Computed values

## Sc<sub>3</sub>Mg [P6<sub>3</sub>/mmc]
GGA-PBEsol results
formation energy from the elements: 0.02 eV/atom

## KICl2 [Pa-3]
r²SCAN+rVV10 results
formation energy from the elements: -1.28 eV/atom

## PaRh3Be [Pm-3m, no. 221]
r²SCAN results
formation energy from the elements: -0.76 eV/atom

## Na<sub>2</sub>PdSn<sub>2</sub> [I4<sub>1</sub>/amd]
r²SCAN results
formation energy from the elements: -0.30 eV/atom

## Cs<sub>2</sub>CeBr<sub>6</sub> [P-31m]
r²SCAN+rVV10 results
formation energy from the elements: -1.87 eV/atom

## CuBeSe<sub>2</sub> [P-4m2]
r²SCAN results
formation energy from the elements: -0.52 eV/atom

## K<sub>3</sub>OBr [C2/m]
r²SCAN results
formation energy from the elements: -1.46 eV/atom

## V<sub>6</sub>TcSi [Pm-3]
r²SCAN results
formation energy from the elements: -0.35 eV/atom

## YPd<sub>2</sub> [I4/mmm]
r²SCAN results
formation energy from the elements: -0.77 eV/atom

## SrRu<sub>2</sub>P<sub>2</sub> [I4/mmm]
r²SCAN results
formation energy from the elements: -1.04 eV/atom

## Ra<sub>2</sub>SrI<sub>6</sub> [Immm]
r²SCAN+rVV10 results
formation energy from the elements: -1.98 eV/atom

## calcium metagermanate (CaGeO<sub>3</sub>) [Imma]
HSE results
formation energy from the elements: -2.29 eV/atom
experiment: CaGeO3 (triclinic, P-1): formation enthalpy -1285.3 kJ/mol (298 K)

## PrPdSb [P-6m2]
r²SCAN results
formation energy from the elements: -1.17 eV/atom

## LaNiNH [P4<sub>2</sub>/mmc]
r²SCAN results
formation energy from the elements: -0.79 eV/atom

## HgSb<sub>2</sub>S<sub>4</sub> [C2/m]
r²SCAN+rVV10 results
formation energy from the elements: -0.18 eV/atom

## orthorhombic ruthenium diboride
r²SCAN+rVV10 results
formation energy from the elements: -0.31 eV/atom

## SrSn<sub>3</sub> [P6<sub>3</sub>/mmc]
r²SCAN results
formation energy from the elements: -0.39 eV/atom

## AgBr<sub>5</sub>Cl<sub>4</sub> [I4/m]
r²SCAN+rVV10 results
formation energy from the elements: -0.14 eV/atom

## SrPdN [P4<sub>2</sub>/mmc]
r²SCAN results
formation energy from the elements: -0.60 eV/atom

## Ca3BC2 [P42/mnm]
GGA-PBEsol results
formation energy from the elements: 0.07 eV/atom

## ordered Hg<sub>0.5</sub>Zn<sub>0.5</sub>Cl<sub>2</sub> [P-42c]
HSE06+D3 results
formation energy from the elements: -1.04 eV/atom

## Fe<sub>2</sub>PdGe [P4/mmm]
r²SCAN results
formation energy from the elements: -0.10 eV/atom

## LiWO<sub>2</sub>N [Cc]
r²SCAN+rVV10 results
formation energy from the elements: -1.80 eV/atom

## InGaUO<sub>6</sub> [P312]
r²SCAN results
formation energy from the elements: -2.47 eV/atom